Computed values

Pd<sub>5</sub>Ni<sub>3</sub> (P4/mmm, no. 123) / r²SCAN+DMFT at 600 K with a fixed double counting, paramagnetic / PM-state E<sub>gap</sub> (DMFT): 0.0 eV / largest unscreened (instantaneous) local moment along one axis within DMFT: 1.06 μ_B / maximum persistent local magnetic moment along one axis in the paramagnetic state (DMFT): 0.63 μ_B
Fe<sub>9</sub>Ge (C2/m, no. 12), double counting: fixed, bands: pbesol, kelvin: 600 / PBEsol+DMFT at 600 K with a fixed double counting, paramagnetic / PM-state E<sub>gap</sub> (DMFT): 0.0 eV / maximum persistent local magnetic moment along one axis in the paramagnetic state (DMFT): 2.23 μ_B / largest unscreened (instantaneous) local moment along one axis within DMFT: 2.56 μ_B
NbTi<sub>2</sub>Si<sub>2</sub> (P4/mbm, no. 127) / PBEsol+DMFT at 600 K with a fixed double counting, paramagnetic / PM-state E<sub>gap</sub> (DMFT): 0.0 eV / DFT+DMFT mass enhancement factor: 1.13 / γ<sub>DMFT</sub> per f.u.: 6.3 mJ/(mol K²) / largest unscreened (instantaneous) local moment along one axis within DMFT: 1.75 μ_B / maximum persistent local magnetic moment along one axis in the paramagnetic state (DMFT): 0.05 μ_B
Co<sub>2</sub>TaB (Pnma, no. 62), double counting: fixed, bands: pbesol, kelvin: 600 / PBEsol+DMFT at 600 K with a fixed double counting, paramagnetic / PM-state E<sub>gap</sub> (DMFT): 0.0 eV / DFT+DMFT mass enhancement factor: 1.24 / γ<sub>DMFT</sub> per f.u.: 4.9 mJ/(mol K²) / maximum persistent local magnetic moment along one axis in the paramagnetic state (DMFT): 0.11 μ_B / largest unscreened (instantaneous) local moment along one axis within DMFT: 1.44 μ_B